the reaction Ru(EtCp)2* + O* → Ru(EtCp)* + cyclo[C(CH2CH3)(O)CHCHCHCH]* on Ru(0001) precovered with 5.0 O per nm², 1.59 nm² cell by rev-vdW-DF2 (remark: DFT didn't follow the whole path) → ruthenium-carbon distance in the activated complex (bond being broken) 2.25 Å, length of the forming C-O bond in the transition state 3.09 Å, magnitude of the imaginary vibrational wavenumber at the saddle point, slab kept rigid 79 cm⁻¹, q_Bader(ads) at the TS -0.60 e, ΔZPE‡ (forward) -0.04 eV
reaction Ru(acac)(CO)* → Ru(acac)* + CO* on Al-terminated RuAl(100), acac: acetylacetonate by rev-vdW-DF2 (remark: the saddle has no imaginary mode on a rigid slab; the barrier may be too low, as DFT didn't follow the whole path) → ruthenium-carbon distance in the activated complex (bond being broken) 3.38 Å, q_Bader(ads) at the TS -4.34 e, ΔZPE‡ (forward) -0.05 eV
reaction Ru(tmm)(CO)* → Ru(tmm)* + CO* on Ru/Si-terminated CsCl-type RuSi(110), tmm: trimethylenemethane by rev-vdW-DF2 → ruthenium-carbon distance in the activated complex (bond being broken) 2.53 Å, magnitude of the imaginary vibrational wavenumber at the saddle point, slab kept rigid 82 cm⁻¹, q_Bader(ads) at the TS -0.37 e, ΔZPE‡ (forward) 0.04 eV